DFT results

With transition-state theory on ωB97M-V//r²SCAN+rVV10, we obtain for the reaction O-H* + GaCl3 → O-GaCl2* + HCl on amorphous SiO2 with 4.1 OH per nm² (1.45 nm² cell, gas at 10 Pa) (remark: r2SCAN+rVV10 missed its lab check on sticking probabilities; one patch of a glass that a learned potential made; the adsorbed and transition states count from slightly different forms of the surface; the reference surface relaxed to a lower form; the slab has a lower form) a kB T² d ln k/dT for the reaction from the adsorbed state at 250 °C of 0.82 eV and a common logarithm of the forward reaction rate coefficient (per second, from the adsorbed state) at 250 °C of 3.9.
With transition-state theory on optB88-vdW//r²SCAN+rVV10, we obtain for the reaction [C5H7O2]* + HfCl4 → Cl* + [C5H7O2]HfCl3* at a full inhibitor layer of acetylacetone (enol) (bound by Hacac + OH* → C5H7O2* + H2O; 3.6 per nm²) on amorphous Al₂O₃ with 7.2 OH/nm² (cell footprint 1.11 nm², gas pressure set to 10 Pa) (remark: not checked against measurements; an unconfirmed saddle; one patch of a glass that a learned potential made; the slab has a lower form; with estimated vibrations) a kB T² d ln k/dT for the reaction from the adsorbed state at 250 °C of 1.41 eV, a common logarithm of the forward reaction rate coefficient (per second, from the adsorbed state) at 250 °C of -0.5 and a log10 of the reactive sticking probability at 250 °C of -2.0.
Calculations on the reaction PhNMe2 → C8H10N* + H* (by C-H scission; PhNMe2 = N,N-dimethylaniline) on clean (110) surface of molybdenum (cell footprint 1.12 nm², gas pressure set to 10 Pa) with transition-state theory on r²SCAN+rVV10 (remark: this method missed its lab check on sticking probabilities) yield a kB T² d ln k/dT for the reaction from the adsorbed state at 250 °C of 0.71 eV, a log10 of the pre-exponential factor for the reaction from the adsorbed state in s⁻¹ at 250 °C of 13.4, a common logarithm of the forward reaction rate coefficient (per second, from the adsorbed state) at 250 °C of 6.6, a log10(k_−1/s⁻¹) for the reverse step at 250 °C of -1.8 and a log10 of the reactive sticking probability at 250 °C of 0.0.
Calculations on the reaction [C5H7O2]* + Ru(dmbd)(CO)3 → [C5H7O2]Ru(dmbd)(CO)2* + CO (Ru(dmbd)(CO)3 = tricarbonyl(2,3-dimethylbutadiene)ruthenium) at a full inhibitor layer of acetylacetone (enol) (bound by Hacac + NH2* → C5H7O2* + NH3; 3.4 per nm²), less one molecule per cell, on amorphous Si₃N₄ with surface densities of 4.3 NH₂ and 4.3 NH per nm² (cell footprint 1.16 nm², gas pressure set to 10 Pa) with transition-state theory on optB88-vdW//r²SCAN+rVV10 (remark: not checked against measurements; an unconfirmed saddle; its edge-sharing tetrahedra may be unusually reactive; one patch of a glass that a learned potential made; the slab has a lower form; with estimated vibrations) yield a kB T² d ln k/dT for the reaction from the adsorbed state at 250 °C of 1.93 eV, a common logarithm of the forward reaction rate coefficient (per second, from the adsorbed state) at 250 °C of -4.4, a log10(k_−1/s⁻¹) for the reverse step at 250 °C of 7.5 and a log10 of the reactive sticking probability at 250 °C of -13.6.
With transition-state theory on rev-vdW-DF2//r²SCAN+rVV10, we obtain for the reaction HfCp(NMe2)3 → C11H22HfN3* + H* (by C-H scission; HfCp(NMe2)3 = (cyclopentadienyl)tris(dimethylamido)hafnium) at a full inhibitor layer of trichloro(propyl)silane (bound by Si(nPr)Cl3 → SiC3H7Cl2* + Cl*; 2.0 per nm²), less one molecule per cell, on clean (111) surface of copper (cell footprint 1.48 nm², gas pressure set to 10 Pa) (remark: not checked against measurements; an unconfirmed saddle; the inhibitors move aside, over an unknown barrier; with estimated vibrations) a kB T² d ln k/dT for the reaction from the adsorbed state at 250 °C of 0.55 eV, a common logarithm of the forward reaction rate coefficient (per second, from the adsorbed state) at 250 °C of 7.4, a log10(k_−1/s⁻¹) for the reverse step at 250 °C of 11.3 and a log10 of the reactive sticking probability at 250 °C of -0.4.
Calculations on the reaction Hacac → C5H7O2* + H* (by C-H scission; Hacac = acetylacetone (enol)) on clean (110) surface of tungsten (cell footprint 1.13 nm², gas pressure set to 10 Pa) with transition-state theory on rev-vdW-DF2//r²SCAN+rVV10 (remark: this method missed its lab check on sticking probabilities) yield a kB T² d ln k/dT for the reaction from the adsorbed state at 250 °C of 0.09 eV, a common logarithm of the forward reaction rate coefficient (per second, from the adsorbed state) at 250 °C of 12.3, a log10(k_−1/s⁻¹) for the reverse step at 250 °C of 5.7 and a log10 of the reactive sticking probability at 250 °C of 0.0.
Calculations on the reaction O-H* + Ti(NMe2)4 → O-Ti(NMe2)3* + HNMe2 (Ti(NMe2)4 = tetrakis(dimethylamido)titanium) at a full inhibitor layer of acetic acid (bound by AcOH + OH* → C2H3O2* + H2O; 4.1 per nm²), less one molecule per cell, on amorphous TiO₂ with 4.1 OH/nm² (cell footprint 1.46 nm², gas pressure set to 10 Pa) with transition-state theory on optB88-vdW//r²SCAN+rVV10 (remark: not checked against measurements; from a constrained structure, not a true saddle; one patch of a glass that a learned potential made; with estimated vibrations) yield a kB T² d ln k/dT for the reaction from the adsorbed state at 250 °C of 0.17 eV, a common logarithm of the forward reaction rate coefficient (per second, from the adsorbed state) at 250 °C of 5.9, a log10(k_−1/s⁻¹) for the reverse step at 250 °C of -1.8 and a log10 of the reactive sticking probability at 250 °C of -3.4.
With transition-state theory on ωB97M-V//r²SCAN+rVV10, we obtain for the reaction Hf(NEtMe)4 → HfC12H32N4(H)* (in which the surface's O-H bond parts, with what it took from the surface in brackets; Hf(NEtMe)4 = tetrakis(ethylmethylamido)hafnium) at a full inhibitor layer of bis(dimethylamino)dimethylsilane (bound by SiMe2(NMe2)2 + H* → SiC4H12N* + C2H7N; 1.7 per nm²) on amorphous HfO2 with 6.7 OH per nm² (1.19 nm² cell, gas at 10 Pa) (remark: not checked against measurements; one patch of a glass that a learned potential made; with estimated vibrations) a kB T² d ln k/dT for the reaction from the adsorbed state at 250 °C of 0.48 eV, a common logarithm of the forward reaction rate coefficient (per second, from the adsorbed state) at 250 °C of 6.8 and a log10 of the forward rate per site in s⁻¹ at 250 °C, ignoring the reverse reaction of 0.6.